Q: What does HSE06 give for CoSiTi (space group P21/m)?
A: The computed bandgap energy is 0.0 eV.

Q: What does r2SCAN+D4 give for the (11-20) surface of InGa3P3As (space group R3m) (9.9 Å film)?
A: The computed bandgap energy is 1.2 eV.

Task: estimate the HSE06 result for Ga2MgTi2 (space group P4/mbm).
Answer: computed bandgap energy 0.0 eV

Task: estimate the PBEsol result for a (001)-oriented AuTa4 surface (space group Fmmm) (film thickness 11.3 Å).
Answer: computed bandgap energy 0.0 eV

Task: estimate the mBEEF result for a (100)-oriented Cu2Ga2Y surface (space group P4/nmm) (film thickness 8.1 Å).
Answer: computed bandgap energy 0.0 eV

Task: estimate the vdW-DF-C09 result for the (101) surface of Hf5MoRu4 (space group P4/mmm) (12.6 Å film).
Answer: computed bandgap energy 0.0 eV

Task: estimate the PBEsol result for the (110) surface of ScZr3Cu4 (space group P4/mmm) (6.8 Å film).
Answer: computed bandgap energy 0.0 eV

Task: estimate the HSE06 result for a (100)-oriented CGeSi surface (space group I41md) (film thickness 10.0 Å).
Answer: computed bandgap energy 0.0 eV